r²SCAN gives Y3CBiN (space group P-3m1) an ε2^inter(3 eV) of 7.3 and an ε2^inter(5 eV) of 7.1.

r²SCAN gives L10 VPt an ε2^inter(0.5 eV) of 37, an ε2^inter(0.75 eV) of 26, an ε2^inter(1 eV) of 28, an ε2^inter(1.25 eV) of 30, an ε2^inter(1.5 eV) of 39 and an ε2^inter(2 eV) of 41.

r²SCAN predicts that YMg11In (space group C2/m) has an ε2^inter(3 eV) of 6.5 and an ε2^inter(5 eV) of 1.4.

r²SCAN predicts that orthorhombic Hf3Co2Cu (space group Cmmm) has an ε2^inter(3 eV) of 15 and an ε2^inter(5 eV) of 12.

r²SCAN predicts that tetragonal Mo2Ru3Ga (space group P4/mmm) has an ε2^inter(3 eV) of 26 and an ε2^inter(5 eV) of 11.

r²SCAN predicts that tetragonal HfZrRh6 (space group P4/mmm) has an ε2^inter(3 eV) of 21 and an ε2^inter(5 eV) of 11.

r²SCAN predicts that YZr5 (space group P-62m) has an ε2^inter(3 eV) of 15 and an ε2^inter(5 eV) of 6.8.

r²SCAN gives orthorhombic ThRuAl (space group Pnma) an ε2^inter(0.5 eV) of 65, an ε2^inter(0.75 eV) of 37, an ε2^inter(1 eV) of 32, an ε2^inter(1.25 eV) of 40, an ε2^inter(1.5 eV) of 37 and an ε2^inter(2 eV) of 26.

r²SCAN predicts that tetragonal TiNi5Ga2 (space group I4/mmm) has an ε2^inter(3 eV) of 15 and an ε2^inter(5 eV) of 9.9.

r²SCAN predicts that orthorhombic HfPd2Cu (space group Pmmn) has an ε2^inter(3 eV) of 17 and an ε2^inter(5 eV) of 10.

r²SCAN predicts that tetragonal LaPd8Cu4 (space group I4/mmm) has an ε2^inter(3 eV) of 15 and an ε2^inter(5 eV) of 5.6.

r²SCAN predicts that SrCuSi (space group P-6m2) has an ε2^inter(3 eV) of 3.8 and an ε2^inter(5 eV) of 5.8.

r2SCAN+U gives rutile MoO2 an ε2^inter(3 eV) of 0.78 and an ε2^inter(5 eV) of 4.5.

r²SCAN gives tetragonal MoPd2Cu (space group P4/mmm) an ε2^inter(0.5 eV) of 66, an ε2^inter(0.75 eV) of 60, an ε2^inter(1 eV) of 44, an ε2^inter(1.25 eV) of 39, an ε2^inter(1.5 eV) of 27 and an ε2^inter(2 eV) of 29.

r²SCAN predicts that Fe2CoRh (space group P4/mmm) has an ε2^inter(0.5 eV) of 31, an ε2^inter(0.75 eV) of 21, an ε2^inter(1 eV) of 17, an ε2^inter(1.25 eV) of 19, an ε2^inter(1.5 eV) of 30 and an ε2^inter(2 eV) of 21.

r²SCAN gives orthorhombic Ba2CuAu (space group Pmc21) an ε2^inter(0.5 eV) of 52, an ε2^inter(0.75 eV) of 37, an ε2^inter(1 eV) of 32, an ε2^inter(1.25 eV) of 25, an ε2^inter(1.5 eV) of 16 and an ε2^inter(2 eV) of 12.

r²SCAN predicts that tetragonal NbPdCu (space group I4mm) has an ε2^inter(3 eV) of 13 and an ε2^inter(5 eV) of 8.0.

r²SCAN predicts that orthorhombic Au8ZnIn2 (space group Immm) has an ε2^inter(3 eV) of 5.7 and an ε2^inter(5 eV) of 4.6.

r²SCAN gives monoclinic Hf2CoP (space group P21/m) an ε2^inter(3 eV) of 13 and an ε2^inter(5 eV) of 12.

r²SCAN gives SmRhSi3 (space group I4mm) an ε2^inter(0.5 eV) of 34, an ε2^inter(0.75 eV) of 38, an ε2^inter(1 eV) of 30, an ε2^inter(1.25 eV) of 28, an ε2^inter(1.5 eV) of 32 and an ε2^inter(2 eV) of 23.

r2SCAN+rVV10 gives monoclinic PdAsSe4 (space group P2/m) an ε2^inter(0.5 eV) of 7.2, an ε2^inter(0.75 eV) of 23, an ε2^inter(1 eV) of 16, an ε2^inter(1.25 eV) of 13, an ε2^inter(1.5 eV) of 13 and an ε2^inter(2 eV) of 18.

r2SCAN+rVV10 gives tetragonal La2SnBi4 (space group I4/mmm) an ε2^inter(0.5 eV) of 94, an ε2^inter(0.75 eV) of 44, an ε2^inter(1 eV) of 28, an ε2^inter(1.25 eV) of 22, an ε2^inter(1.5 eV) of 16 and an ε2^inter(2 eV) of 15.

r²SCAN gives cubic Ta6RuGa (space group Pm-3) an ε2^inter(3 eV) of 19 and an ε2^inter(5 eV) of 11.

r²SCAN predicts that trigonal LaScRuO6 (space group P312) has an ε2^inter(3 eV) of 5.1 and an ε2^inter(5 eV) of 1.1.